{"compound": "BaSrGa4O8", "space_group": "Imm2", "system": "electrons", "method": "HSE06 + SOC", "Seebeck coefficient (1e+18 cm⁻³ doping, 600 K) [μV K⁻¹]": -456, "Seebeck coefficient (1e+19 cm⁻³ doping, 600 K) [μV K⁻¹]": -262, "Seebeck coefficient (1e+20 cm⁻³ doping, 600 K) [μV K⁻¹]": -99}
{"compound": "Ag5SbS4", "space_group": "Cmc21", "system": "holes in the valence band", "method": "HSE06 + SOC", "Seebeck coefficient (1e+18 cm⁻³ doping, 600 K) [μV K⁻¹]": 676, "Seebeck coefficient (1e+19 cm⁻³ doping, 600 K) [μV K⁻¹]": 478, "Seebeck coefficient (1e+20 cm⁻³ doping, 600 K) [μV K⁻¹]": 284, "Seebeck coefficient (1e+21 cm⁻³ doping, 600 K) [μV K⁻¹]": 106}
{"compound": "Sb4Se3", "space_group": "R-3m", "system": "holes in the valence band", "method": "HSE06 + SOC", "Seebeck coefficient (1e+18 cm⁻³ doping, 600 K) [μV K⁻¹]": 33, "Seebeck coefficient (1e+19 cm⁻³ doping, 600 K) [μV K⁻¹]": 68, "Seebeck coefficient (1e+20 cm⁻³ doping, 600 K) [μV K⁻¹]": 119, "Seebeck coefficient (1e+21 cm⁻³ doping, 600 K) [μV K⁻¹]": 20}
{"compound": "K2BaMo2O8", "space_group": "R-3m", "system": "holes in the valence band", "method": "HSE06 + SOC", "remark": "The holes are so heavy that they may hop rather than move in bands, which the calculation assumes", "Seebeck coefficient (1e+18 cm⁻³ doping, 600 K) [μV K⁻¹]": 810, "Seebeck coefficient (1e+19 cm⁻³ doping, 600 K) [μV K⁻¹]": 612, "Seebeck coefficient (1e+20 cm⁻³ doping, 600 K) [μV K⁻¹]": 414, "Seebeck coefficient (1e+21 cm⁻³ doping, 600 K) [μV K⁻¹]": 223}
{"compound": "BiP5", "space_group": "P21/m", "system": "conduction electrons", "method": "r²SCAN + SOC", "remark": "The undoped crystal's own electrons and holes change the coefficient by 10 μV/K or more up to 10²⁰ per cm³ at 300 K, up to 10²⁰ at 600 K and up to 10²¹ at 900 K, and the second set's often at heavier doping and lower temperature too. Those values hang on the overlap, and on giving electrons and holes the same relaxation time. r2SCAN can close a real gap. HSE06 gives these bands no gap", "Seebeck coefficient (1e+18 cm⁻³ doping, 600 K) [μV K⁻¹]": -9, "Seebeck coefficient (1e+19 cm⁻³ doping, 600 K) [μV K⁻¹]": -10, "Seebeck coefficient (1e+20 cm⁻³ doping, 600 K) [μV K⁻¹]": -26, "Seebeck coefficient (1e+21 cm⁻³ doping, 600 K) [μV K⁻¹]": -55}
{"compound": "Ag2MgP2S6", "space_group": "C2/c", "system": "holes in the valence band", "method": "HSE06 + SOC", "Seebeck coefficient (1e+18 cm⁻³ doping, 600 K) [μV K⁻¹]": 715, "Seebeck coefficient (1e+19 cm⁻³ doping, 600 K) [μV K⁻¹]": 517, "Seebeck coefficient (1e+20 cm⁻³ doping, 600 K) [μV K⁻¹]": 323, "Seebeck coefficient (1e+21 cm⁻³ doping, 600 K) [μV K⁻¹]": 150}
{"compound": "BaSeS2", "space_group": "P-421m", "system": "holes in the valence band", "method": "HSE06 + SOC", "Seebeck coefficient (1e+18 cm⁻³ doping, 600 K) [μV K⁻¹]": 712, "Seebeck coefficient (1e+19 cm⁻³ doping, 600 K) [μV K⁻¹]": 514, "Seebeck coefficient (1e+20 cm⁻³ doping, 600 K) [μV K⁻¹]": 320, "Seebeck coefficient (1e+21 cm⁻³ doping, 600 K) [μV K⁻¹]": 153}
{"compound": "Al3BC", "space_group": "P63/mmc", "system": "conduction electrons", "method": "r²SCAN + SOC", "remark": "The undoped crystal's own electrons and holes change the coefficient by 10 μV/K or more up to 10¹⁹ per cm³ at 900 K, and the second set's often at heavier doping and lower temperature too. Those values hang on the gap, and on giving electrons and holes the same relaxation time. r2SCAN usually makes a gap too narrow. HSE06 gives these bands a gap of 0.99 eV", "Seebeck coefficient (1e+18 cm⁻³ doping, 600 K) [μV K⁻¹]": -531, "Seebeck coefficient (1e+19 cm⁻³ doping, 600 K) [μV K⁻¹]": -340, "Seebeck coefficient (1e+20 cm⁻³ doping, 600 K) [μV K⁻¹]": -160, "Seebeck coefficient (1e+21 cm⁻³ doping, 600 K) [μV K⁻¹]": -60}
{"compound": "BiAl2Se4", "space_group": "P4/nnc", "system": "conduction electrons", "method": "r²SCAN + SOC", "Seebeck coefficient (1e+18 cm⁻³ doping, 600 K) [μV K⁻¹]": -698, "Seebeck coefficient (1e+19 cm⁻³ doping, 600 K) [μV K⁻¹]": -500, "Seebeck coefficient (1e+20 cm⁻³ doping, 600 K) [μV K⁻¹]": -300, "Seebeck coefficient (1e+21 cm⁻³ doping, 600 K) [μV K⁻¹]": -89}
{"compound": "Ca4N2S", "space_group": "Cmcm", "system": "holes in the valence band", "method": "r²SCAN + SOC", "Seebeck coefficient (1e+18 cm⁻³ doping, 600 K) [μV K⁻¹]": 687, "Seebeck coefficient (1e+19 cm⁻³ doping, 600 K) [μV K⁻¹]": 489, "Seebeck coefficient (1e+20 cm⁻³ doping, 600 K) [μV K⁻¹]": 294, "Seebeck coefficient (1e+21 cm⁻³ doping, 600 K) [μV K⁻¹]": 119}
{"compound": "BaW2TeO9", "space_group": "P21", "system": "conduction electrons", "method": "r²SCAN + SOC", "Seebeck coefficient (1e+18 cm⁻³ doping, 600 K) [μV K⁻¹]": -788, "Seebeck coefficient (1e+19 cm⁻³ doping, 600 K) [μV K⁻¹]": -589, "Seebeck coefficient (1e+20 cm⁻³ doping, 600 K) [μV K⁻¹]": -391, "Seebeck coefficient (1e+21 cm⁻³ doping, 600 K) [μV K⁻¹]": -191}
{"compound": "La(H2PO2)3 (lanthanum phosphinate)", "space_group": "P-1", "system": "holes in the valence band", "method": "r²SCAN + SOC", "Seebeck coefficient (1e+18 cm⁻³ doping, 600 K) [μV K⁻¹]": 702, "Seebeck coefficient (1e+19 cm⁻³ doping, 600 K) [μV K⁻¹]": 503, "Seebeck coefficient (1e+20 cm⁻³ doping, 600 K) [μV K⁻¹]": 306, "Seebeck coefficient (1e+21 cm⁻³ doping, 600 K) [μV K⁻¹]": 110}
{"compound": "BiScS3", "space_group": "R3c", "system": "holes", "method": "r²SCAN + SOC", "remark": "The undoped crystal's own electrons and holes change the coefficient by 10 μV/K or more up to 10¹⁸ per cm³ at 900 K, and the second set's often at heavier doping and lower temperature too. Those values hang on the gap, and on giving electrons and holes the same relaxation time. r2SCAN usually makes a gap too narrow. HSE06 gives these bands a gap of 1.61 eV", "Seebeck coefficient (1e+18 cm⁻³ doping, 600 K) [μV K⁻¹]": 680, "Seebeck coefficient (1e+19 cm⁻³ doping, 600 K) [μV K⁻¹]": 482, "Seebeck coefficient (1e+20 cm⁻³ doping, 600 K) [μV K⁻¹]": 285, "Seebeck coefficient (1e+21 cm⁻³ doping, 600 K) [μV K⁻¹]": 104}
{"compound": "CuCd2GaTe4", "space_group": "I-42m", "system": "electrons", "method": "HSE06 + SOC", "Seebeck coefficient (1e+18 cm⁻³ doping, 600 K) [μV K⁻¹]": -316, "Seebeck coefficient (1e+19 cm⁻³ doping, 600 K) [μV K⁻¹]": -158, "Seebeck coefficient (1e+20 cm⁻³ doping, 600 K) [μV K⁻¹]": -102}
{"compound": "Zn(OH)F", "space_group": "Pnma", "system": "electrons", "method": "r²SCAN + SOC", "Seebeck coefficient (1e+18 cm⁻³ doping, 600 K) [μV K⁻¹]": -468, "Seebeck coefficient (1e+19 cm⁻³ doping, 600 K) [μV K⁻¹]": -274, "Seebeck coefficient (1e+20 cm⁻³ doping, 600 K) [μV K⁻¹]": -106}
{"compound": "Ge3Si2O(PO4)6", "space_group": "P-31c", "system": "electrons", "method": "DFT-HSE06", "Seebeck coefficient (1e+18 cm⁻³ doping, 600 K) [μV K⁻¹]": -527, "Seebeck coefficient (1e+19 cm⁻³ doping, 600 K) [μV K⁻¹]": -330, "Seebeck coefficient (1e+20 cm⁻³ doping, 600 K) [μV K⁻¹]": -151, "Seebeck coefficient (1e+21 cm⁻³ doping, 600 K) [μV K⁻¹]": -28}
{"compound": "Ba2AlSbO6", "space_group": "Fm-3m", "system": "holes in the valence band", "method": "r²SCAN + SOC", "Seebeck coefficient (1e+18 cm⁻³ doping, 600 K) [μV K⁻¹]": 801, "Seebeck coefficient (1e+19 cm⁻³ doping, 600 K) [μV K⁻¹]": 603, "Seebeck coefficient (1e+20 cm⁻³ doping, 600 K) [μV K⁻¹]": 405, "Seebeck coefficient (1e+21 cm⁻³ doping, 600 K) [μV K⁻¹]": 209}
{"compound": "CuTaO3", "space_group": "C2/m", "system": "holes in the valence band", "method": "HSE06 + SOC", "remark": "The holes are so heavy that they may hop rather than move in bands, which the calculation assumes", "Seebeck coefficient (1e+18 cm⁻³ doping, 600 K) [μV K⁻¹]": 810, "Seebeck coefficient (1e+19 cm⁻³ doping, 600 K) [μV K⁻¹]": 612, "Seebeck coefficient (1e+20 cm⁻³ doping, 600 K) [μV K⁻¹]": 413, "Seebeck coefficient (1e+21 cm⁻³ doping, 600 K) [μV K⁻¹]": 213}
{"compound": "PbS", "space_group": "Pm-3m", "system": "holes", "method": "HSE06 + SOC", "Seebeck coefficient (1e+18 cm⁻³ doping, 600 K) [μV K⁻¹]": 71, "Seebeck coefficient (1e+19 cm⁻³ doping, 600 K) [μV K⁻¹]": 72, "Seebeck coefficient (1e+20 cm⁻³ doping, 600 K) [μV K⁻¹]": 73, "Seebeck coefficient (1e+21 cm⁻³ doping, 600 K) [μV K⁻¹]": 76}
{"compound": "RuBr3 (ruthenium tribromide)", "space_group": "Pmmn", "system": "conduction electrons", "method": "r²SCAN + SOC", "remark": "The undoped crystal's own electrons and holes change the coefficient by 10 μV/K or more up to 10²⁰ per cm³ at 300 K, up to 10²⁰ at 600 K and up to 10²¹ at 900 K, and the second set's often at heavier doping and lower temperature too. Those values hang on the gap, and on giving electrons and holes the same relaxation time. r2SCAN usually makes a gap too narrow. HSE06 gives these bands a gap of 1.11 eV", "Seebeck coefficient (1e+18 cm⁻³ doping, 600 K) [μV K⁻¹]": -118, "Seebeck coefficient (1e+19 cm⁻³ doping, 600 K) [μV K⁻¹]": -121, "Seebeck coefficient (1e+20 cm⁻³ doping, 600 K) [μV K⁻¹]": -144, "Seebeck coefficient (1e+21 cm⁻³ doping, 600 K) [μV K⁻¹]": -112}
{"compound": "ScIr3B4", "space_group": "P63/m", "system": "conduction electrons", "method": "r²SCAN + SOC", "remark": "The undoped crystal's own electrons and holes change the coefficient by 10 μV/K or more up to 10²¹ per cm³ at 300 K, up to 10²¹ at 600 K and up to 10²¹ at 900 K, and the second set's often at heavier doping and lower temperature too. Those values, of which some even have their sign reversed, hang on the overlap, and on giving electrons and holes the same relaxation time. r2SCAN can close a real gap. HSE06 gives these bands no gap", "Seebeck coefficient (1e+18 cm⁻³ doping, 600 K) [μV K⁻¹]": 26, "Seebeck coefficient (1e+19 cm⁻³ doping, 600 K) [μV K⁻¹]": 26, "Seebeck coefficient (1e+20 cm⁻³ doping, 600 K) [μV K⁻¹]": 24, "Seebeck coefficient (1e+21 cm⁻³ doping, 600 K) [μV K⁻¹]": -12}
{"compound": "Ag4(SO4)Te", "space_group": "P213", "system": "conduction electrons", "method": "r²SCAN + SOC", "Seebeck coefficient (1e+18 cm⁻³ doping, 600 K) [μV K⁻¹]": -448, "Seebeck coefficient (1e+19 cm⁻³ doping, 600 K) [μV K⁻¹]": -255, "Seebeck coefficient (1e+20 cm⁻³ doping, 600 K) [μV K⁻¹]": -96}
{"compound": "SrGaPO", "space_group": "P63mc", "system": "holes", "method": "r²SCAN + SOC", "Seebeck coefficient (1e+18 cm⁻³ doping, 600 K) [μV K⁻¹]": 621, "Seebeck coefficient (1e+19 cm⁻³ doping, 600 K) [μV K⁻¹]": 424, "Seebeck coefficient (1e+20 cm⁻³ doping, 600 K) [μV K⁻¹]": 237, "Seebeck coefficient (1e+21 cm⁻³ doping, 600 K) [μV K⁻¹]": 79}
{"compound": "SrCa3Hf4O12", "space_group": "Pm", "system": "holes in the valence band", "method": "HSE06 + SOC", "Seebeck coefficient (1e+18 cm⁻³ doping, 600 K) [μV K⁻¹]": 770, "Seebeck coefficient (1e+19 cm⁻³ doping, 600 K) [μV K⁻¹]": 572, "Seebeck coefficient (1e+20 cm⁻³ doping, 600 K) [μV K⁻¹]": 376, "Seebeck coefficient (1e+21 cm⁻³ doping, 600 K) [μV K⁻¹]": 196}